First-principles data

Crystal, Space group, Case, Functional, Remark, Result, observed
Mg4GeSiO8, P3m1, -, GGA-PBEsol, -, hole effective mass m_h* harmonically averaged over directions 3.441 m₀, -
Mg6SnO7, R-3m, -, GGA-PBEsol, -, hole effective mass m_h* harmonically averaged over directions 1.421 m₀, -
Al2 Bi1 La1 O6, I-42m, -, revTPSS, doubtful, hole effective mass m_h* harmonically averaged over directions 1.296 m₀, -
Ag1 S1 Tl1, Pnma, -, r2SCAN+SOC, -, hole effective mass m_h* harmonically averaged over directions 0.929 m₀, -
Ag3 Co1 In2 O6, C2/m, -, LAK, -, hole effective mass m_h* harmonically averaged over directions 0.987 m₀, -
Ge1 Pb4 Se1 Te4, R3m, -, GGA-PBEsol, -, hole effective mass m_h* harmonically averaged over directions 0.212 m₀, -
Hf1 O2, Pca21, -, r²SCAN, -, hole effective mass m_h* harmonically averaged over directions 1.898 m₀, -
Bi1 Sb1 Sn1 Te4, -, "atomically thin sheet, +1.5% in-plane biaxial strain", WC, -, hole effective mass m_h* harmonically averaged over directions 0.624 m₀; energy relative to the unstrained structure 3.137 meV/atom; average in-plane stress (tensile positive) 1.446 N/m, -
Hg2 Te3 Zn1, C2, [100] axis strained uniaxially by +0.5%, r2SCAN+SOC, -, hole effective mass m_h* harmonically averaged over directions 0.501 m₀, -
Cl1 P1 Si1, P1, [001] axis strained uniaxially by +0.8%, r2SCAN+D3(BJ), -, hole effective mass m_h* harmonically averaged over directions 0.412 m₀; energy relative to the unstrained structure 0.424 meV/atom; uniaxial stress (tension positive) 0.751 GPa, -
Hf1 S3 Se1 Sn1, -, "atomically thin sheet, uniaxial strain ε_yy = -1.6%, y in-plane and ⊥ shortest lattice vector", revPBE, doubtful: the gap is so narrow that the bands may be inverted, hole effective mass m_h* harmonically averaged over directions 0.390 m₀, -
Cd2 Mg1 O4 Zn1, Pm, [001] axis strained uniaxially by +2%, GGA-PBE, -, hole effective mass m_h* harmonically averaged over directions 0.376 m₀, -
C2 In1 Nb1, P63mc, +2.4% biaxial strain parallel to (11-20), vdW-DF-C09, -, hole effective mass m_h* harmonically averaged over directions 1.635 m₀, -
K1 Mo1 S2, P-1, [100] axis strained uniaxially by +2%, GGA-PBEsol, doubtful, hole effective mass m_h* harmonically averaged over directions 1.961 m₀, -
Ba2 O9 Sr1 Ti3, Cmmm, [100] axis strained uniaxially by +2.4%, r²SCAN, -, hole effective mass m_h* harmonically averaged over directions 1.212 m₀; energy relative to the unstrained structure 6.226 meV/atom; uniaxial stress (tension positive) 6.844 GPa, -
Ag2 S1, Pn-3m, -, WC, -, hole effective mass m_h* harmonically averaged over directions 0.624 m₀, "Ag2 S1 (α, monoclinic, P21/c): hole mass 7.8 m_e (density-of-states)"
HfTi3O8, P2/m, "-1.5% biaxial strain in the (100) plane, other dimensions held", GFN1-xTB (tight binding), -, hole effective mass m_h* harmonically averaged over directions 0.890 m₀; energy relative to the unstrained structure 4.639 meV/atom; direction-averaged in-plane stress σ_ip (positive for tension) -5.198 GPa, -
ordered AlTe0.5Se0.5, Cm, -, optB88-vdW, -, hole effective mass m_h* harmonically averaged over directions 0.398 m₀, -
Br1 Cs1 F1, I4/mmm, -0.75% biaxial strain parallel to (001), GGA-PBEsol, doubtful, hole effective mass m_h* harmonically averaged over directions 2.600 m₀, -
Au1 C2 Cs1 N2, R-3, -, LAK, -, hole effective mass m_h* harmonically averaged over directions 1.728 m₀, -
ordered Cd0.8Zn0.2Te, Imm2, -, r²SCAN, -, hole effective mass m_h* harmonically averaged over directions 0.214 m₀, -
B6 N7 Sc1, Fmm2, keeping the AlB6N7 lattice, r2SCAN+D3(BJ), -, hole effective mass m_h* harmonically averaged over directions 1.302 m₀, -
Cu4 O1 S1, P-43m, -, revPBE, -, hole effective mass m_h* harmonically averaged over directions 0.363 m₀, -
beta-Si3N4, -, [1-100] axis strained uniaxially by +2.4%, GFN1-xTB (tight binding), -, hole effective mass m_h* harmonically averaged over directions 1.742 m₀; energy relative to the unstrained structure 4.740 meV/atom; uniaxial stress (tension positive) 5.684 GPa, -